DFT results

crystal & case & method & remark & stable charge with the Fermi level at the VBM of amorphous In3GaZn2O8 [e] & stable charge with the Fermi level at the CBM of amorphous In3GaZn2O8 [e] \\
\hline
N_O near the a-HfO$_2$/a-In$_3$GaZn$_2$O$_8$ interface & 6.4 Å into the amorphous In3GaZn2O8 from interface 1, at a site bonded to 1 Ga + 2 In + 1 Zn & TASK & one site in one model; shallow levels aren't counted; includes a wider rearrangement of the stack; a more oxidized form may be more stable; its depth differs with its charge & 5 & -1 \\
oxygen interstitial close to the amorphous Al$_2$O$_3$/amorphous In$_3$GaZn$_2$O$_8$ interface & 3.4 Å into the amorphous In3GaZn2O8 from interface 2, bonded to 1 In + 1 O + 1 Zn at charge 0, bonded to 1 In + 2 Zn at charge -2 & TASK & one site in one model; shallow levels aren't counted; the defect moves or rebonds away from this site; its depth differs with its charge & 0.00 & -2 \\